Computed values

We ran r2SCAN+rVV10 on Cr1 Cu2 Se4 (space group P-42m, No. 111) and found that its nearest neighbours (Cr–Se) is 2.26 Å and its nearest neighbours (Cu–Se) is 2.36 Å.
When B1 Cu2 Ir3 Mg3 (space group P-62m, No. 189) is calculated with DFT-r2SCAN, the permittivity at 633 nm (ε1) is 1.2 and the permittivity at 633 nm (ε2) is 16.